Simulation summary

Task: estimate the BEEF-vdW result for Ge4 Pd3 Sr2 Zn1 in P4̄m2 (-0.5% strain applied along the [001] axis).
Answer: average DOS within approximately ±0.2 eV of the Fermi level 0.447 states/eV per atom

Q: What does GAM give for Al4 Cu1 Ir2 in R3̄m?
A: The average DOS within approximately ±0.2 eV of the Fermi level is 0.284 states/eV per atom.

Q: What does r²SCAN+rVV10 give for S3 Se3 Sn1 Ti2 in P3m1 (-0.5% strain applied along the [11̄00] axis)?
A: The average DOS within approximately ±0.2 eV of the Fermi level is 0.134 states/eV per atom, the energy relative to the unstrained structure is 0.181 meV atom⁻¹ and the uniaxial normal stress (compression negative) is -0.627 GPa.

Q: What does OFR2 give for Au2 Ga1 Sc3 in P4/mmm?
A: The average DOS within approximately ±0.2 eV of the Fermi level is 0.592 states/eV per atom.

Task: estimate the HISS result for hexagonal C40 TiSi₂ (biaxially strained by +1% in the (101̄0) plane).
Answer: average DOS within approximately ±0.2 eV of the Fermi level 0.288 states/eV per atom, energy relative to the unstrained structure 3.729 meV atom⁻¹ and mean biaxial stress (tension positive) 4.313 GPa

Task: estimate the v2-sregTM result for C4 Cr1 Si1 Ti2 in P3m1.
Answer: average DOS within approximately ±0.2 eV of the Fermi level 0.192 states/eV per atom, spin polarization near the Fermi level -19.96 % and max. atomic spin moment ms 1.888 Bohr magnetons

Task: estimate the r2SCAN meta-GGA result for Co3 Ni4 Pd1 in C2/m.
Answer: average DOS within approximately ±0.2 eV of the Fermi level 0.882 states/eV per atom, spin polarization near the Fermi level -70.96 % and max. atomic spin moment ms 1.957 Bohr magnetons

Task: estimate the GGA-PBEsol result for Hf1 Mo1 N3 Zr1 in I4mm.
Answer: average DOS within approximately ±0.2 eV of the Fermi level 0.448 states/eV per atom